Computed values

## Br atom elimination from RhBr$_2$ upon gas-phase electron capture to leave the RhBr⁻ anion
B2GP-PLYP-D3(BJ)//ωB97X-D3(BJ) results
remark: not checked against measurements
minimum energy thermochemically required for the reaction at 0 K: 0.75 eV

## (0001) face of wurtzite-structure ZnO after hydroxylation, carrying 5.6 OH bridges per nm², surface Zn atom (bonded to 3 O, and to O of the adsorbate; 1.4 Å below the adsorbate-free surface's top heavy atom) beside the adsorbed product of the step O-InMe2* + H2O → O-InMe(OH)* + CH4 (earlier: InMe3 binds at O-H and loses Me as CH4), coverage 0.92 per nm²
PBEsol ΔSCF on r2SCAN+rVV10 geometries results
remark: its lab check passed, but had no case like this; the slab has an unscreened polarization field; the slab's own field lowers the top's lines by roughly 0.2 eV against the substrate's; its calibration, in a metal, may not carry over; the product may have lower forms
Zn 2p3/2 XPS peak position on a binding-energy scale zeroed at the adsorbate-free surface's vacuum level and calibrated with one measured line: 1023.98 eV

## amorphous GaZnO_x (Ga/Zn = 1/2), Zn atom (neighbours O at 1.92, 1.97, 2.04 and 2.05 Å; nearest metal Zn at 2.87 Å; 4.65 Å from the defect) at an O vacancy (charge +1; the missing O was bonded to 2 Ga and 2 Zn; nearest metals Zn at 1.7 Å, Ga at 1.8 Å, Ga at 2.2 Å, Zn at 2.9 Å and Ga at 3.6 Å)
LAK on r2SCAN geometries results
remark: not checked against measurements; a learned potential made the glass; the isotropic part lacks core polarization; this form is never the stable one in HSE06
a$_{iso}$(⁶⁷Zn): 14.5 MHz
principal ⁶⁷Zn HFCC (smallest in magnitude): 13.8 MHz
principal ⁶⁷Zn hyperfine coupling constant of intermediate magnitude: 13.9 MHz
principal value of A(⁶⁷Zn) with the largest magnitude: 15.9 MHz

## NH$_2$/NH$_3$-terminated AlN(0001), with NH$_2$ on 3/4 and NH$_3$ on 1/4 of the topmost Al atoms, (ethylcyclopentadienyl)(pyrrolyl)ruthenium adsorbed, 1.00 nm² cell
r2SCAN+rVV10 results
remark: the polar slab has an unscreened field
d(N_ads–H_surf), shortest: 2.22 Å
net Bader charge of the adsorbed molecule: 0.01 e

## gaseous HCNH, name: iminomethyl radical
r2SCAN-D4//ωB97X-D3(BJ) results
remark: this method's mean absolute error is over its lab check's limit
adiabatic electron affinity E$_{ea}$: 0.20 eV

## bond-cleaving attack of water, assisted by ethylenediamine (en), on the Si–N bond of the Si3N4 cluster model Si(NH$_2$)$_2$(OH)-NHSiH$_3$ in the aqueous phase, 3 further explicit waters, etchant at 1 mol/L, associative path
ωB97M-V/SMD//B3LYP-D4 results
remark: this method missed its lab check
ΔE$_{el}$(separated reactants → reactant complex): -45.1 kJ mol⁻¹
electronic energy of TS1 (Si–O bond formation and H transfer) relative to the separated reactants: -13.6 kJ mol⁻¹
electronic energy of the first intermediate (adduct) relative to the separated reactants: -37.6 kJ mol⁻¹
electronic energy change from the isolated reactants to transition state 2 (hydrogen transfer): -6.3 kJ mol⁻¹
electronic energy change on forming the second intermediate (an adduct) from the isolated reactants: -73.7 kJ mol⁻¹
electronic energy of the third transition state (2 hydrogen transfers) with respect to the isolated reactants: -15.1 kJ mol⁻¹

## HfO$_2$ in the polar orthorhombic Pca2_1 structure with La replacing 3.12% and Sc replacing 3.12% of the cations, charge-balanced by vacancies on 1.56% of the O sites, stress-free, one quasi-random Hf30LaScO63 cell
r2SCAN+rVV10 results
Bader charge of La (average): 2.12 e
Bader charge of Hf (average): 2.73 e
Bader charge of Sc (average): 2.14 e
Bader charge of O (average): -1.37 e

## Lu/Ta-codoped Hf$_{0.5}$Zr$_{0.5}$O$_2$ in the antipolar Pbca phase, 6.25 cation% Lu and 6.25 cation% Ta, stress-free, one quasi-random Hf14Zr14Lu2Ta2O64 cell
LDA results
remark: not checked against measurements
shortest pseudocubic lattice parameter: 4.969 Å
intermediate axis length of the pseudocubic unit cell: 5.019 Å
largest pseudocubic lattice parameter: 5.192 Å

## gaseous Ir(acac)3, 10 Pa in 100 Pa of N2, acac: acetylacetonate
unimolecular rate theory on ωB97M(2)//PBE0-D3(BJ) results
remark: the same calculation in ωB97M-V missed its lab check on main-group rates
log k upper limit (base 10, k in s⁻¹) for total one-step unimolecular decomposition at 100 °C: -24.2
log k upper limit (base 10, k in s⁻¹) for total one-step unimolecular decomposition at 200 °C: -14.4
log k upper limit (base 10, k in s⁻¹) for total one-step unimolecular decomposition at 300 °C: -7.9
log k upper limit (base 10, k in s⁻¹) for total one-step unimolecular decomposition at 400 °C: -3.4
minimum possible temperature for the overall single-step unimolecular decomposition rate to reach 0.01 s⁻¹: 440 °C

## pristine iridium (111) substrate, surface Ir atom (bonded to 9 Ir, and to Si of the adsorbate; 0.1 Å above the adsorbate-free surface's top heavy atom; one of 2 alike) beside reacted SiH2 (split into SiH (on Ir) and H (on Ir)), coverage 0.98 per nm²
r2SCAN ΔSCF on r2SCAN+rVV10 geometries results
remark: its lab check passed, but had no case like this; other products may be lower
Ir 4f7/2 core-level binding energy relative to E$_F$ (calibrated against one experimental peak): 60.41 eV
Ir 4f7/2 BE shift from the substrate signal: -0.40 eV
initial-state contribution to the Ir 4f7/2 core-level shift relative to the substrate peak: -0.51 eV
final-state (screening) contribution to the Ir 4f7/2 binding energy shift from the substrate line: 0.11 eV

## the reaction cyclo[CH2CH2CH2CH2CH2CH2]* → cyclo[CH2CH2CH2CH2CH2CH]* + H* on Mo/N-terminated β-Mo2N(001)
r2SCAN+rVV10//rev-vdW-DF2 results
remark: the same calculation in rev-vdW-DF2 missed its lab check
reaction barrier measured from the adsorbed reactant: 0.73 eV
transition-state energy referenced to the vapor-phase reactant: -0.09 eV

## hexagonal gallium(III) nitride, point defect $\mathrm{Co_{Ga}}$, net spin 4 μB at charge 0 and 3 μB at charge -1
r2SCAN results
remark: this method missed its lab check
(0/-1) defect level above the top of the valence band: 1.26 eV
(0/-1) defect level below the bottom of the conduction band: 1.10 eV

## IGZO (InGaZnO$_4$) (P2/m, #10), point defect $\mathrm{N_{O}}$, with its cations ordered, on the O site with 2 Ga + 2 Zn neighbours at a mean 2.03 Å, net spin 2 μB at charge +1 and 1 μB at charge 0, in a metastable form at charge +1
HSE06 results
remark: one charge is never the lowest (negative U); such energies were too low in their lab check
vertical PL energy, conduction band electron captured by the defect at q = +1: 1.87 eV
E$_{opt}$ (vertical), hole photoionization to the valence band from charge +1: 1.15 eV

## clean Ru(0001) vs. amorphous TiO$_2$ with 4.1 OH/nm², initial uptake of (1-ethyl-1,4-cyclohexadiene)(ethylbenzene)ruthenium with no inhibitor, precursor at 10 Pa
transition-state theory on rev-vdW-DF2//r2SCAN+rVV10 (no better than guessing on published processes) results
remark: this method missed its lab check on sticking probabilities; first steps on ideal surfaces, not a film's selectivity; one patch of a glass that a learned potential made; the limits are for a further step that takes 1 s or no time; this approach missed its lab check on selectivity; uptake on Ru(0001) may be too high; uptake on TiO2 is rough
lower bound on the orders of magnitude by which uptake is faster on Ru(0001) than on TiO$_2$ at 150 °C: 2.9
lower bound on the orders of magnitude by which uptake is faster on Ru(0001) than on TiO$_2$ at 250 °C: 3.6
lower bound on the orders of magnitude by which uptake is faster on Ru(0001) than on TiO$_2$ at 350 °C: 4.1
upper limit of log10(R_Ru(0001)/R_TiO$_2$) for uptake at 150 °C: 6.1
upper limit of log10(R_Ru(0001)/R_TiO$_2$) for uptake at 250 °C: 8.7
upper limit of log10(R_Ru(0001)/R_TiO$_2$) for uptake at 350 °C: 8.4

## rutile TiO2 with 2 Ga for Ti and 1 O vacancy in 8 formula units, lowest arrangement found, (110) film clamped to the lattice of IrO2, space group P1, the ideal rutile cell's axes a ≤ b, single domain at 0 K and fixed strain
LDA results
remark: the same calculation in r2SCAN+rVV10 missed its lab check; for one orientation of the dopants; the cell is polar, so this may be a frozen ferroelectric's response; r2SCAN+rVV10 missed a lab check of how strain shifts anatase's soft mode; undoped rutile TiO2 comes out much too soft
induced out-of-plane polarisation at a field of 1 MV/cm, in the softer sense: 8.14 μC cm⁻²
out-of-plane energy storage density at 1 MV/cm (softer polarity): 4.47 J/cm³

## the reaction SiH2Cl2* → SiH2Cl* + Cl* on Cu(111)
optB88-vdW//rev-vdW-DF2 results
remark: the same calculation in rev-vdW-DF2 missed its lab check
reaction barrier measured from the adsorbed reactant: 0.43 eV
transition-state energy referenced to the vapor-phase reactant: 0.07 eV